Computed values

Task: estimate the harmonic transition-state theory on r2SCAN+rVV10//rev-vdW-DF2 result for the reaction CH3NH* → CH2NH* + H* on Al/Cu-terminated θ-CuAl2(101) (remark: the same calculation in rev-vdW-DF2 missed its lab check on barriers).
Answer: log10 of the forward rate constant in s⁻¹ (200 °C) -1.9, log10 of the forward rate constant in s⁻¹ (300 °C) 0.6, log10 of the forward rate constant in s⁻¹ (400 °C) 2.5 and log10 of the backward rate constant in s⁻¹ (300 °C, per site at unit coverages) 4.8

Task: estimate the harmonic transition-state theory on RPBE//rev-vdW-DF2 result for the reaction Ru(Me-amd)2(CO)2* → Ru(Me-amd)2(CO)* + CO* on Ru(10-15) precovered with 5.9 Al per nm² (1.69 nm² cell, Me-amd: N,N'-dimethylacetamidinate) (remark: only an estimate, as no saddle converged; may be too fast, as any rise to the separated fragments isn't counted; further bonds break past the saddle).
Answer: log10 of the forward rate constant in s⁻¹ (200 °C) 10.7, log10 of the forward rate constant in s⁻¹ (300 °C) 11.2, log10 of the forward rate constant in s⁻¹ (400 °C) 11.6 and log10 of the reaction probability per collision from the gas (300 °C) -5.0

Task: estimate the harmonic transition-state theory on r2SCAN+rVV10//rev-vdW-DF2 result for the reaction MoH2(cyclo[C(CHCH3)CHCHCHCH])(EtCp)* → MoH2(EtCp)* + cyclo[C(CHCH3)CHCHCHCH]* on Mo(110) (remark: the same calculation in rev-vdW-DF2 missed its lab check on barriers; an adsorbate's ring lies on the surface, and has nearly left its metal).
Answer: log10 of the forward rate constant in s⁻¹ (200 °C) 10.2, log10 of the forward rate constant in s⁻¹ (300 °C) 10.7 and log10 of the forward rate constant in s⁻¹ (400 °C) 11.1

Task: estimate the harmonic transition-state theory on optB88-vdW//rev-vdW-DF2 result for the formation of SiH3SiH2SiH2* and HCl* from Si3H8* and Cl* on the silicon-terminated HfSi(210) surface (indexed with b < c < a) (remark: the same calculation in rev-vdW-DF2 missed its lab check on barriers; an adsorbate has partly split; a reactant or product has no intact minimum).
Answer: log10 of the forward rate constant in s⁻¹ (200 °C, per site at unit coverages) -7.0, log10 of the forward rate constant in s⁻¹ (300 °C, per site at unit coverages) -3.3 and log10 of the forward rate constant in s⁻¹ (400 °C, per site at unit coverages) -0.7

Task: estimate the harmonic transition-state theory on rev-vdW-DF2 result for the reaction CH3CH2I* → CH3CHI* + H* on Ir(111) precovered with 1.9 hfac per nm² (1.61 nm² cell, hfac: hexafluoroacetylacetonate) (remark: this method missed its lab check on clean surfaces' barriers).
Answer: log10 of the forward rate constant in s⁻¹ (200 °C) 5.0, log10 of the forward rate constant in s⁻¹ (300 °C) 6.2, log10 of the forward rate constant in s⁻¹ (400 °C) 7.1 and log10 of the backward rate constant in s⁻¹ (300 °C, per site at unit coverages) 7.7

Q: What does harmonic transition-state theory on r2SCAN+rVV10//rev-vdW-DF2 give for the reaction CH3CH(CH2)N* → CH3CH(CH)N* + H* on Co/Si-terminated CoSi2(110) (remark: the same calculation in rev-vdW-DF2 missed its lab check on barriers)?
A: The log10 of the forward rate constant in s⁻¹ (200 °C) is 9.1, the log10 of the forward rate constant in s⁻¹ (300 °C) is 9.8, the log10 of the forward rate constant in s⁻¹ (400 °C) is 10.3 and the log10 of the backward rate constant in s⁻¹ (300 °C, per site at unit coverages) is 9.4.

Task: estimate the harmonic transition-state theory on r2SCAN+rVV10//rev-vdW-DF2 result for the reaction Ni(CH3C(O)CHC(CH2)O)(acac)* → Ni(acac)* + CH3C(O)CHC(CH2)O* on Al-terminated NiAl(100) (acac: acetylacetonate) (remark: the same calculation in rev-vdW-DF2 missed its lab check on barriers; the barrier may be far too high, as the path may not begin at the reactant's lowest pose).
Answer: log10 of the forward rate constant in s⁻¹ (200 °C) 4.5, log10 of the forward rate constant in s⁻¹ (300 °C) 6.2, log10 of the forward rate constant in s⁻¹ (400 °C) 7.3 and log10 of the backward rate constant in s⁻¹ (300 °C, per site at unit coverages) -2.7

Task: estimate the harmonic transition-state theory on r2SCAN+rVV10//rev-vdW-DF2 result for the cleavage of one I atom from adsorbed ScI2 to form ScI* and I* on the Sc/Si termination of ScSi(010) (axes chosen so that c < a < b) (remark: the same calculation in rev-vdW-DF2 missed its lab check on barriers).
Answer: log10 of the forward rate constant in s⁻¹ (200 °C) 1.6, log10 of the forward rate constant in s⁻¹ (300 °C) 3.5, log10 of the forward rate constant in s⁻¹ (400 °C) 4.8 and log10 of the backward rate constant in s⁻¹ (300 °C, per site at unit coverages) 9.0

Task: estimate the harmonic transition-state theory on r2SCAN+rVV10//rev-vdW-DF2 result for the reaction Rh(cyclo[CH2CHCHCHCHCH])(EtCp)* → Rh(EtCp)* + cyclo[CH2CHCHCHCHCH]* on Rh(100) (remark: the same calculation in rev-vdW-DF2 missed its lab check on barriers; an adsorbate's ring lies on the surface, and has nearly left its metal; the barrier may be far too high, as the path may not begin at the reactant's lowest pose).
Answer: log10 of the forward rate constant in s⁻¹ (200 °C) 3.0, log10 of the forward rate constant in s⁻¹ (300 °C) 4.7 and log10 of the forward rate constant in s⁻¹ (400 °C) 5.9

Task: estimate the harmonic transition-state theory on RPBE//rev-vdW-DF2 result for the reaction CoH(PF3)4* → Co(PF3)4* + H* on Co/Si-terminated CoSi(100) precovered with 5.1 CH3 per nm² (1.56 nm² cell) (remark: it may split as it lands; the barrier may be too high, as the path starts above the reactants' lowest state; may be too fast, as any rise to the separated fragments isn't counted; the reactant is unbound in this method, so this means little).
Answer: log10 of the forward rate constant in s⁻¹ (200 °C) -6.0, log10 of the forward rate constant in s⁻¹ (300 °C) -2.8 and log10 of the forward rate constant in s⁻¹ (400 °C) -0.6

Task: estimate the harmonic transition-state theory on r2SCAN+rVV10//rev-vdW-DF2 result for Ti(C6H6)2* → Ti(C6H6)* + C6H6* on the Si-terminated C49-TiSi2(021) surface (a < c < b) (remark: the same calculation in rev-vdW-DF2 missed its lab check on barriers; the path may rise further; only an estimate, as no saddle converged).
Answer: log10 of the forward rate constant in s⁻¹ (200 °C) 11.1, log10 of the forward rate constant in s⁻¹ (300 °C) 11.3, log10 of the forward rate constant in s⁻¹ (400 °C) 11.5, log10 of the backward rate constant in s⁻¹ (300 °C, per site at unit coverages) -8.4 and log10 of the reaction probability per collision from the gas (300 °C) 0.0

Task: estimate the harmonic transition-state theory on optB88-vdW//rev-vdW-DF2 result for the reaction RuH2* + H* → RuH* + H2* on Al/Ru-terminated RuAl(110) (remark: the same calculation in rev-vdW-DF2 missed its lab check on barriers; probably too high; only an estimate, as no saddle converged).
Answer: log10 of the forward rate constant in s⁻¹ (200 °C, per site at unit coverages) 0.6, log10 of the forward rate constant in s⁻¹ (300 °C, per site at unit coverages) 3.4, log10 of the forward rate constant in s⁻¹ (400 °C, per site at unit coverages) 5.4 and log10 of the backward rate constant in s⁻¹ (300 °C, per site at unit coverages) 5.6

Q: What does harmonic transition-state theory on RPBE//rev-vdW-DF2 give for the reaction CH3* → CH2* + H* on Si-terminated PtSi(011) (axes b < a < c) precovered with 3.8 CH3 per nm² (1.58 nm² cell)?
A: The log10 of the forward rate constant in s⁻¹ (200 °C) is -8.1, the log10 of the forward rate constant in s⁻¹ (300 °C) is -4.5, the log10 of the forward rate constant in s⁻¹ (400 °C) is -2.0 and the log10 of the backward rate constant in s⁻¹ (300 °C, per site at unit coverages) is 3.2.

Q: What does harmonic transition-state theory on optB88-vdW//rev-vdW-DF2 give for HCl* decomposition into Cl* and H* on the Si-terminated (10-12) surface of NbSi2 precovered with 13.7 O atoms per nm² (1.53 nm² cell) (remark: the same calculation in rev-vdW-DF2 missed its lab check on clean surfaces' barriers; the surface itself rearranges; the layer rearranges into a lower form than its reference; an adsorbed state may be short-lived; only a state on top of the layer, and a chemisorbed one may have been missed; the layer has a lower arrangement that the search missed; counts from the reactant's rearranged layer; the top may be too high, as its layer is in a higher form than the reactant's; may include a further rebuilding of the surface; a lower path, on which other bonds change too, may exist; no saddle, as the path falls straight to the products)?
A: The log10 of the forward rate constant in s⁻¹ (200 °C) is 11.9, the log10 of the forward rate constant in s⁻¹ (300 °C) is 11.7 and the log10 of the forward rate constant in s⁻¹ (400 °C) is 11.7.

Q: What does harmonic transition-state theory on RPBE//rev-vdW-DF2 give for AlI2* → AlI* + I* over the clean Al-terminated D023-ZrAl3(110) surface?
A: The log10 of the forward rate constant in s⁻¹ (200 °C) is 10.9, the log10 of the forward rate constant in s⁻¹ (300 °C) is 11.1, the log10 of the forward rate constant in s⁻¹ (400 °C) is 11.3 and the log10 of the backward rate constant in s⁻¹ (300 °C, per site at unit coverages) is 10.9.

Task: estimate the harmonic transition-state theory on r2SCAN+rVV10//rev-vdW-DF2 result for the loss of one Br atom from adsorbed HfBr4 to the Hf/N-terminated HfN(100) surface, leaving HfBr3* and Br* (remark: the same calculation in rev-vdW-DF2 missed its lab check on barriers).
Answer: log10 of the forward rate constant in s⁻¹ (200 °C) 3.2, log10 of the forward rate constant in s⁻¹ (300 °C) 4.9, log10 of the forward rate constant in s⁻¹ (400 °C) 6.1, log10 of the backward rate constant in s⁻¹ (300 °C, per site at unit coverages) 8.5 and log10 of the reaction probability per collision from the gas (300 °C) 0.0